Calculated properties

LDA predicts that Sc2HfCdC [P4/mmm] (in the Sc2HfInC lattice) has a mean density of states in a window of roughly ±0.2 eV centred on EF of 0.774 states/eV per atom. r²SCAN+SOC predicts that MoSi2 [P4/mmm] has a mean density of states in a window of roughly ±0.2 eV centred on EF of 0.561 states/eV per atom. r²SCAN predicts that L12 ZrRh3 (+3.6% equibiaxial strain in (111)) has a mean density of states in a window of roughly ±0.2 eV centred on EF of 0.886 states/eV per atom, a mean magnitude of the group velocity on the Fermi surface of 4.355 10⁵ m/s, a strain energy of 52.28 meV/atom and a ⟨σ∥⟩ (tension positive) of 13.97 GPa. PBEsol predicts that Ba2LaZrO6 [C2/m] (at 12 GPa) has a mean density of states in a window of roughly ±0.2 eV centred on EF of 0.732 states/eV per atom. PBEsol gives CdCo2P2 [I4/mmm] (+0.75% equibiaxial strain in (100)) a mean density of states in a window of roughly ±0.2 eV centred on EF of 0.611 states/eV per atom, a strain energy of 1.182 meV/atom and a ⟨σ∥⟩ (tension positive) of 1.940 GPa. LDA gives Hf6NiGe2 [P-62m] a mean density of states in a window of roughly ±0.2 eV centred on EF of 0.909 states/eV per atom. r²SCAN gives SrMg2InAl [I4mm] a mean density of states in a window of roughly ±0.2 eV centred on EF of 0.515 states/eV per atom, a direction-averaged Drude plasma frequency of 4.847 eV, an ωp (basal plane) of 4.788 eV, an intraband plasma energy for polarisation parallel to the c axis of 4.964 eV, a directionally averaged resistivity–mean free path product of 15.03 10⁻¹⁶ Ω m² and a basal-plane ρλ of 15.38 10⁻¹⁶ Ω m². PBEsol predicts that MnAu5 [P-62m] (at 9 GPa) has a mean density of states in a window of roughly ±0.2 eV centred on EF of 0.429 states/eV per atom, a spin polarisation in the vicinity of the Fermi level of -30.56 % and a max. atomic spin moment ms of 3.973 μ_B. r²SCAN+rVV10 gives NiZn3 [I4/mmm] (in the NiAu3 lattice) a mean density of states in a window of roughly ±0.2 eV centred on EF of 0.406 states/eV per atom, a mean magnitude of the group velocity on the Fermi surface of 7.762 10⁵ m/s and a max. atomic spin moment ms of 0.000 μ_B. AM05 gives Ca4MgAg [P4/mmm] a mean density of states in a window of roughly ±0.2 eV centred on EF of 0.979 states/eV per atom. LDA predicts that ZrMo3C4 [I4/mmm] has a mean density of states in a window of roughly ±0.2 eV centred on EF of 0.565 states/eV per atom. r²SCAN predicts that Cu5Ag3 [Amm2] has a mean density of states in a window of roughly ±0.2 eV centred on EF of 0.310 states/eV per atom. r²SCAN gives Zr4CN3 [R-3m] a mean density of states in a window of roughly ±0.2 eV centred on EF of 0.296 states/eV per atom. r²SCAN gives LuIr3B2 [P6/mmm] a mean density of states in a window of roughly ±0.2 eV centred on EF of 0.293 states/eV per atom, a direction-averaged Drude plasma frequency of 4.390 eV, an ωp (basal plane) of 3.361 eV, an intraband plasma energy for polarisation parallel to the c axis of 5.936 eV, a directionally averaged resistivity–mean free path product of 15.59 10⁻¹⁶ Ω m² and a basal-plane ρλ of 24.33 10⁻¹⁶ Ω m². r²SCAN predicts that Au2ZnGeTe4 [I-42m] has a mean density of states in a window of roughly ±0.2 eV centred on EF of 0.144 states/eV per atom. r²SCAN predicts that Sc4Au3In [R-3m] (pressure: 3 GPa) has a mean density of states in a window of roughly ±0.2 eV centred on EF of 0.655 states/eV per atom. HSE06 gives Fe2CoMn2Ni [P4mm] (in the Fe2CoPt2Ni lattice) a mean density of states in a window of roughly ±0.2 eV centred on EF of 0.423 states/eV per atom, a spin polarisation in the vicinity of the Fermi level of -43.30 % and a max. atomic spin moment ms of 4.019 μ_B. PBEsol gives AuCuIn4 [P4/mmm] (under biaxial strain of +1% in the (110) plane, other dimensions fixed) a mean density of states in a window of roughly ±0.2 eV centred on EF of 0.342 states/eV per atom, a strain energy of 2.088 meV/atom and a ⟨σ∥⟩ (tension positive) of 1.554 GPa. HSE06 predicts that VMo2 [C2/m] has a mean density of states in a window of roughly ±0.2 eV centred on EF of 0.449 states/eV per atom. r²SCAN predicts that MoSn2 [I4/mcm] has a mean density of states in a window of roughly ±0.2 eV centred on EF of 0.423 states/eV per atom, a direction-averaged Drude plasma frequency of 3.096 eV, an ωp (basal plane) of 3.256 eV, a directionally averaged resistivity–mean free path product of 26.59 10⁻¹⁶ Ω m² and a basal-plane ρλ of 25.31 10⁻¹⁶ Ω m². r²SCAN gives TaZrC2 [R3m] (in the TaNbC2 lattice) a mean density of states in a window of roughly ±0.2 eV centred on EF of 0.425 states/eV per atom, a mean magnitude of the group velocity on the Fermi surface of 3.982 10⁵ m/s, a direction-averaged Drude plasma frequency of 4.269 eV, an ωp (basal plane) of 4.617 eV, an intraband plasma energy for polarisation parallel to the c axis of 3.467 eV and a directionally averaged resistivity–mean free path product of 11.98 10⁻¹⁶ Ω m². r²SCAN predicts that MgVGe [P4/nmm] (pressure: 2 GPa) has a mean density of states in a window of roughly ±0.2 eV centred on EF of 0.517 states/eV per atom. HSE06 predicts that Ti3AuN [Pm-3m] (+1% equibiaxial strain in (001)) has a mean density of states in a window of roughly ±0.2 eV centred on EF of 0.353 states/eV per atom, a spin polarisation in the vicinity of the Fermi level of 28.36 %, a max. atomic spin moment ms of 0.439 μ_B, a strain energy of -14.13 meV/atom and a ⟨σ∥⟩ (tension positive) of 0.437 GPa. HSE06 gives Co4CuAgAl2 [Cmmm] (+4.5% equibiaxial strain in (001)) (remark: doubtful: the run may have ended in a false, metastable or unconverged electronic or spin state) a mean density of states in a window of roughly ±0.2 eV centred on EF of 0.172 states/eV per atom, a spin polarisation in the vicinity of the Fermi level of 39.26 %, a max. atomic spin moment ms of 2.155 μ_B, a strain energy of 94.20 meV/atom and a ⟨σ∥⟩ (tension positive) of 4.439 GPa. LDA gives L12 NbCo3 [Pm-3m] a mean density of states in a window of roughly ±0.2 eV centred on EF of 1.000 states/eV per atom and a mean magnitude of the group velocity on the Fermi surface of 2.687 10⁵ m/s. LDA gives ZrTiSi [I4/mmm] (+2.4% biaxial strain in the (001) plane) a mean density of states in a window of roughly ±0.2 eV centred on EF of 0.982 states/eV per atom, a strain energy of 17.40 meV/atom and a ⟨σ∥⟩ (tension positive) of 6.596 GPa. r²SCAN gives NbVC [P21/m] a mean density of states in a window of roughly ±0.2 eV centred on EF of 0.439 states/eV per atom, a direction-averaged Drude plasma frequency of 2.682 eV and a directionally averaged resistivity–mean free path product of 24.04 10⁻¹⁶ Ω m². LDA gives Mg2NiCu [P4/mmm] a mean density of states in a window of roughly ±0.2 eV centred on EF of 0.457 states/eV per atom and a mean magnitude of the group velocity on the Fermi surface of 6.436 10⁵ m/s. HSE06 gives CaLi [Pm-3m] a mean density of states in a window of roughly ±0.2 eV centred on EF of 0.666 states/eV per atom and a mean magnitude of the group velocity on the Fermi surface of 7.554 10⁵ m/s. r²SCAN predicts that TaZn2Sb [I-4m2] has a mean density of states in a window of roughly ±0.2 eV centred on EF of 0.162 states/eV per atom, a mean magnitude of the group velocity on the Fermi surface of 3.799 10⁵ m/s, a direction-averaged Drude plasma frequency of 2.575 eV, an ωp (basal plane) of 2.793 eV, an intraband plasma energy for polarisation parallel to the c axis of 2.071 eV and a directionally averaged resistivity–mean free path product of 41.14 10⁻¹⁶ Ω m². HSE06 gives WCr2 [Fd-3m] a mean density of states in a window of roughly ±0.2 eV centred on EF of 0.743 states/eV per atom. optB88-vdW predicts that MgTa2Ti [P4/mmm] has a mean density of states in a window of roughly ±0.2 eV centred on EF of 1.089 states/eV per atom and a mean magnitude of the group velocity on the Fermi surface of 2.510 10⁵ m/s.